{"formula": "Al in place of one Ru atom 0.7 Å below the Ru(10-10) surface", "xc": "rev-vdW-DF2", "remark": "this method missed its lab check on pure metals", "Al-for-Ru substitution energy vs. solid aluminum and ruthenium [eV]": -1.56, "segregation energy relative to the equivalent site 4.6 Å below the surface (negative if this site is favored) [eV]": -0.97}
{"formula": "isolated V atom on substrate-free 1H-WSe2 single layer with a through-thickness Se divacancy, one Se atom missing from each face at the same lateral site", "case": "in its adsorbed configuration", "xc": "r2SCAN+rVV10", "remark": "this method missed its lab check", "distance of the atom from the monolayer mid-plane [Å]": 1.87}
{"formula": "a single W adatom on bare TiN(100)", "xc": "RPBE", "remark": "the same calculation in r2SCAN+rVV10 missed its lab check on metal adatoms; the program warned about an electronic state", "ΔE_ads from the free atom (negative = exothermic) [eV]": -2.797}
{"formula": "nickel (111) surface with adsorbed HCOO", "case": "0.85 nm² of surface per periodic cell", "xc": "optB88-vdW//rev-vdW-DF2", "remark": "not checked against measurements", "adlayer energy of formation normalized per adsorbate, 1.2 adsorbates per nm², reference gases H2O, CH4 and H2 [eV]": 0.95, "adlayer energy of formation normalized per adsorbate, 2.4 adsorbates per nm², reference gases H2O, CH4 and H2 [eV]": 0.94, "adlayer energy of formation normalized per adsorbate, 3.5 adsorbates per nm², reference gases H2O, CH4 and H2 [eV]": 0.94, "adlayer energy of formation normalized per adsorbate, 4.7 adsorbates per nm², reference gases H2O, CH4 and H2 [eV]": 0.93, "adlayer energy of formation normalized per adsorbate, 5.9 adsorbates per nm², reference gases H2O, CH4 and H2 [eV]": 1.01, "adlayer energy of formation normalized per adsorbate, 7.1 adsorbates per nm², reference gases H2O, CH4 and H2 [eV]": 1.05}
{"formula": "amorphous SiO2 with 4.1 OH per nm²", "case": "band of the wag of CH2 bonded to C and Si (mixed with the rock of CH3 bonded to C; one mode per cell) at the reacting site after the step O-H* + Si(nPr)(OMe)3 → O-Si(nPr)(OMe)2* + MeOH, 1.5 nm² cell", "xc": "rev-vdW-DF2", "remark": "such values missed their lab check in r2SCAN+rVV10; one small patch, and a learned potential made the glass; the product may have lower forms", "wave number (harmonic) [cm-1]": 1197}
{"formula": "[Ta(CH4N2O)(OH)5] dissolved in water", "case": "octahedral, singlet, ligand bound by 1 carbonyl O; ligand, in any protonation state: urea", "xc": "ωB97M-V/SMD//B3LYP-D4 with 12 explicit outer waters", "combined IAO charge of all outer-sphere H2O molecules [e]": 0.01}
{"formula": "the gas-phase dissociative electron attachment e⁻ + POCl3 → PCl3⁻ + O", "xc": "r2SCAN-D4//ωB97X-D3(BJ)", "remark": "not checked against measurements", "thermodynamic threshold (T = 0 K) [eV]": 3.87}
{"formula": "the third transition state in the aqueous cleavage of the W-O bond of WO2(OH)-OWO2OH (a cluster model of WO3) by HF with H3O⁺", "case": "3 further explicit waters, etchant at 1 mol/L, its parts already together, a path on which the metal first binds the new group; at this point: W-O breaks", "xc": "B3LYP-D4/C-PCM", "W–O(leaving group) distance [Å]": 3.169, "magnitude of the imaginary wavenumber [cm-1]": 49}
{"formula": "wurtzite AlN with Y on 16.7% of the cation sites", "case": "(0001) film at +2% biaxial strain, one quasi-random Al40Y8N48 cell, single domain", "xc": "DFT (LDA)", "remark": "the same calculation in r2SCAN+rVV10 missed its lab check", "out-of-plane d33,f of a substrate-clamped film [pm/V]": 9.85}
{"formula": "oxygen interstitial (O_i) in amorphous In-Ga oxide with In:Ga = 1:5", "case": "peroxide dumbbell when relaxed at charge 0, O–Ga 1.85/2.34 Å at one end, O–Ga 1.96 Å and O–In 2.18 Å at the other", "xc": "DFT-HSE06", "remark": "a learned potential made the glass; not checked against measurements, and a related check on crystals missed; a single hole may be bound too weakly; one site in one model; includes a lasting rearrangement of the glass", "effective correlation energy U_eff [eV]": -0.63}
{"formula": "monoclinic gallia", "case": "carbon-vacancy pair (C(O)–Va(O)), most stable configuration on the diffusion path", "xc": "DFT-PBEsol", "remark": "a rival form or path lies close; not checked against measurements", "defect relaxation volume for q = 0 [Å^3]": 9.7}
{"formula": "brookite TiO2 with 1 Sn for Ti in 16 formula units", "case": "stress-free, space group P1", "xc": "HSE06 on r2SCAN+rVV10 geometries", "remark": "not checked against measurements; the brookite cell's phonons weren't tested", "calculated bandgap energy [eV]": 3.98}